Calculated properties

Compound & Case & Method & Remark & Result \\
\hline
dissociation of adsorbed SiHN(CH$_3$)$_2$ into adsorbed SiN(CH$_3$)$_2$ and H on Mo(321) & - & harmonic transition-state theory on rev-vdW-DF2 & this method missed its lab check on barriers & base-10 logarithm of the forward reaction rate constant in s⁻¹ at 200 °C 12.9; base-10 logarithm of the forward reaction rate constant in s⁻¹ at 300 °C 13.0; base-10 logarithm of the forward reaction rate constant in s⁻¹ at 400 °C 13.0; log₁₀(k_−1/s⁻¹), reverse step, per site with θ = 1 for each reacting adsorbate, T = 300 °C 7.6 \\
the reaction Ru(acac)2(CO)2* → Ru(acac)(CO)2* + acac* on Ru(0001) precovered with 1.9 acac per nm² & 1.59 nm² cell, acac: acetylacetonate & harmonic transition-state theory on optB88-vdW//rev-vdW-DF2 & the same calculation in rev-vdW-DF2 missed its lab check on clean surfaces' barriers; a lower path may have been missed; DFT didn't follow the whole path; may be too fast, as any rise to the separated fragments isn't counted & base-10 logarithm of the forward reaction rate constant in s⁻¹ at 200 °C 4.5; base-10 logarithm of the forward reaction rate constant in s⁻¹ at 300 °C 6.2; base-10 logarithm of the forward reaction rate constant in s⁻¹ at 400 °C 7.4 \\